When pyrochlore yttrium dititanate (space group Fd-3m, no. 227) is calculated with r2SCAN meta-GGA, the calculated band gap is 3.28 eV.
We ran HSE06 hybrid DFT on a randomly substituted solid solution of Ba5Nb3.5Ta0.5O15 (space group P-3m1, no. 164) and found that its calculated band gap is 4.17 eV.
We ran HSE06 hybrid DFT on a randomly substituted solid solution of Ni0.625Ge0.375O (space group Fm-3m, no. 225) (remark: The cell didn't keep the structure that is given, since its atoms moved up to 1.1 Å from their sites and it was strained by 5%, so its values are those of a distorted form) and found that its calculated band gap is 1.73 eV.
We ran r2SCAN+U on nickel stannate (NiSnO3) (space group R3c, no. 161) and found that its calculated band gap is 2.05 eV.
When a randomly substituted solid solution of Gd0.25Ho0.75TaO4 (space group P2/c, no. 13) is calculated with HSE06 hybrid DFT (remark: 4f levels left out), the calculated band gap is 5.69 eV.
We ran r2SCAN+rVV10 on InSbSe (space group Pm, no. 6) and found that its calculated band gap is 1.06 eV.
We ran HSE06 hybrid DFT on a randomly substituted solid solution of Hf0.5Zr0.5S3 (space group P2_1/m, no. 11) and found that its calculated band gap is 1.96 eV.
When a random alloy of Ni0.75Mn0.25MoO4 (space group P2/c) is calculated with HSE06 hybrid DFT, the calculated band gap is 2.37 eV.